We ran DFT-LDA on FeNi6Pt (Cmmm, #65) (remark: doubtful: it includes the strain energy of another functional's geometry) and found that its formation energy is -0.04 eV/atom. We ran SevenNet-l3i5 (machine-learned potential) on TaNO (C2/m) and found that its formation energy is -1.92 eV/atom. We ran DFT (PBEsol) on As2In3Sb (P3m1, #156) and found that its formation energy is -0.13 eV/atom. When VMoN2 (P-3m1) is calculated with DFT (PBE), the formation energy is -0.77 eV/atom. We ran rSCAN on Al2AsP (Cm, #8) and found that its formation energy is -0.71 eV/atom. When CaO6SrTi2 (I4mm, #107) is calculated with DFT (PBEsol), the formation energy is -3.24 eV/atom. We ran DFT (PBEsol) on Cd2HfO6Zr (Fm-3m, #225) and found that its formation energy is -2.22 eV/atom. We ran RPBE on C4Si3Ta (P3m1, #156) (remark: doubtful: it includes the strain energy of another functional's geometry) and found that its formation energy is -0.05 eV/atom. We ran r2SCAN+D3(BJ) on 2H-CGe (initial structure: wurtzite) (remark: doubtful: it includes the strain energy of another functional's geometry) and found that its formation energy is 0.31 eV/atom. When Sn3C2Ge (P63mc) is calculated with PET-OMat-S (machine-learned potential), the formation energy is 0.72 eV/atom. We ran MACE-MPA-0 (machine-learned potential) on CaDyO6SbSr (F-43m, #216) and found that its formation energy is -2.74 eV/atom. We ran DFT (PBEsol) on YPb3 (Pm-3m) and found that its formation energy is -0.37 eV/atom. Experiment gives it a formation enthalpy of -112.1 kJ/mol, or -0.2905 eV/atom (direct isoperibol calorimetry).